Computed values

DFT (r2SCAN) gives CuAlMo2O8 (copper aluminum molybdenum oxide) [#3] (remark: doubtful) an average electron effective mass of 1.53 m₀.

DFT-PBEsol gives C3Si2 [#160] ((0001)-plane biaxial strain: +1.5%, cell clamped out of plane) an average electron effective mass of 0.41 m₀.

DFT-PBE gives GaScB2N4 [#111] an average electron effective mass of 1.09 m₀.

revPBE predicts that a sheet of PbSe (+0.5% uniaxial strain in its plane, at right angles to a shortest lattice vector) has an average electron effective mass of 0.12 m₀.

DFT (LDA) predicts that fluorite cerium(IV) oxide (+1% (111) biaxial strain) (remark: doubtful) has an average electron effective mass of 3.35 m₀.

DFT-PBE gives rutile germanium oxide [#136] (pressure: 4.5 GPa) an average electron effective mass of 0.22 m₀.

DFT-PBEsol predicts that InAl5N6 (indium aluminum nitride) [#8] (-1.2% (100) biaxial strain) has an average electron effective mass of 0.28 m₀.

DFT (r2SCAN) gives Al2GeSiO7 [#8] an average electron effective mass of 0.46 m₀.

DFT-PBEsol gives CdPbS2O6 [#6] an average electron effective mass of 1.09 m₀.

DFT (LDA) gives InB2N3 [#38] an average electron effective mass of 0.44 m₀.

PBE+D3(BJ) gives Mg2GaAl3O8 [Cm] an average electron effective mass of 0.33 m₀.

DFT-PBE predicts that CuGaSSe [Cc] (+1.2% biaxial strain in the (100) plane) (remark: doubtful: the gap is so narrow that the bands may be inverted) has an average electron effective mass of 0.07 m₀.

DFT (LDA) gives TiZr2GeO8 [#8] (remark: doubtful) an average electron effective mass of 7.28 m₀.

DFT-PBE gives LaLuAl2O6 (lanthanum lutetium aluminum oxide) [#121] an average electron effective mass of 0.77 m₀.

DFT-PBE gives GaAlSb2 [Ima2] (remark: doubtful: the gap is so narrow that the bands may be inverted) an average electron effective mass of 0.02 m₀.

DFT-PBEsol predicts that SnSiO4 [#69] has an average electron effective mass of 0.52 m₀.